DFT results

Task: estimate the PBE+D3(BJ) result for the (100) surface of In2GaP3 (I-4m2) (6.1 Å film).
Answer: EA 4.7 eV

Task: estimate the PBEsol+D3(BJ) result for the chalcopyrite magnesium silicon arsenide(110) surface (8.4 Å thick film).
Answer: EA 4.3 eV

Q: What does HSE06@PBE give for the MgCdSSe(11$\bar{2}$0) surface (P3m1) (8.4 Å thick film)?
A: The EA is 3.7 eV.

Q: What does GGA-PBE give for the CdBiS$_2$Br(100) surface (C2/m) (6.6 Å thick film)?
A: The EA is 4.2 eV.

Task: estimate the HSEsol result for the CdHgSeTe(11$\bar{2}$0) surface (P3m1) (8.9 Å thick film).
Answer: EA 4.3 eV

Q: What does HSE06@PBE give for a 2D form of In$_2$SeS (R3m) (number of layers: 2) (remark: doubtful)?
A: The EA is 4.2 eV.

Task: estimate the HSE06@PBE result for a sheet of WMoTe4 (C2/m) (1 layer).
Answer: EA 3.3 eV

Q: What does r²SCAN give for the GeSnO$_4$(001) surface (P2$_1$/c) (7.7 Å thick film)?
A: The EA is 5.8 eV.